{"compound": "Al4GeS4", "space_group": "Pa-3", "method": "r2SCAN", "bulk modulus [GPa]": 42}
{"compound": "Ir5Ru3", "space_group": "Cmmm, no. 65", "method": "r2SCAN", "L* (CIELAB colour)": 89, "a* value": 1, "CIELAB b* (+ yellow, − blue)": 0.00, "C*": 1}
{"compound": "Tb3NTe3", "space_group": "P2_1/c, no. 14", "method": "r2SCAN+rVV10", "B/G": 2.34, "speed of longitudinal sound waves [km s⁻¹]": 3.42, "transverse speed of sound [km s⁻¹]": 1.79, "Debye-averaged speed of sound [km s⁻¹]": 2.00, "Debye temp. [K]": 196, "minimum lattice thermal conductivity [W m⁻¹ K⁻¹]": 0.42}
{"compound": "SnAlBa", "space_group": "P6_3/mmc, no. 194", "method": "r2SCAN", "formation energy per atom [eV/atom]": -0.57}
{"compound": "MnRh4CuAl2", "space_group": "P4/mmm", "method": "r2SCAN", "zz component of the Cu electric-field-gradient tensor in its principal axis system [×10²¹ V/m²]": 0.24, "EFG asymmetry (Cu)": 0.55, "Cu NQCC (absolute value) [MHz]": 1.29, "highest Cu NQR frequency [MHz]": 0.675}
{"compound": "W2Co3Rh3", "space_group": "P-6m2", "method": "r2SCAN", "zz component of the Co electric-field-gradient tensor in its principal axis system [×10²¹ V/m²]": -3.49, "EFG asymmetry (Co)": 0.77, "Co NQCC (absolute value) [MHz]": 35.5, "highest Co NQR frequency [MHz]": 7.12, "zz component of the Rh electric-field-gradient tensor in its principal axis system [×10²¹ V/m²]": -2.24, "EFG asymmetry (Rh)": 0.99}
{"compound": "Au4BrCl3", "space_group": "Cmm2", "method": "r2SCAN+rVV10", "average QTAIM charge of Au [e]": 0.30, "average QTAIM charge of Br [e]": -0.19, "average QTAIM charge of Cl [e]": -0.34}
{"compound": "TiPd5Pt6", "space_group": "Immm", "method": "r2SCAN", "zz component of the Ti electric-field-gradient tensor in its principal axis system [×10²¹ V/m²]": -1.03, "EFG asymmetry (Ti)": 0.68, "Ti NQCC (absolute value) [MHz]": 6.17, "highest Ti NQR frequency [MHz]": 1.26}